First-principles data

| compound | symmetry | system | expt. | theory | remark | result |
|---|---|---|---|---|---|---|
| tetragonal TiSnPb2O6 | P4/mmm | - | - | HSE | - | theoretical smallest direct gap 3.045 eV |
| 1T-tantalum diselenide | P-3m1 | pressurized to 2 GPa | TaSe2 (1T, P-3m1) at ambient pressure: density 8.569 g/cm³ | PBE+D3(BJ) | - | calculated density 9.293 g/cm3; average distance from each atom to its closest neighbor 2.585 Å; mean bond length between the Ta site and its 6 nearest neighbours 2.585 Å |
| Pb3CdO4 | - | 2D slab | - | RPBE | doubtful | EA 2.2 eV |
| orthorhombic NbHf2Mg | Pmm2 | - | - | SevenNet-0 (machine-learned potential) | without LO-TO splitting | highest optical phonon frequency at Γ 253 1/cm |
| cubic CrCo2Si | Fm-3m | - | - | WC | - | magnetic moment per atom 1.0 μB/atom |
| hexagonal CuK5Se3 | P-62m | under biaxial strain of +1.5% in the (0001) plane | - | GGA-PBEsol | - | lattice strain Δd/d_0 of the (0001) planes -0.079 % |
| cubic CrHf3N4 | Pm-3m | - | - | GGA-PBEsol | - | magnetic moment per atom 0.4 μB/atom |
| rhombohedral LaGaO3 | R-3c | - | LaGaO3 (orthorhombic perovskite, Pnma): band gap 4.4 eV | HSE | - | theoretical energy band gap 5.1 eV |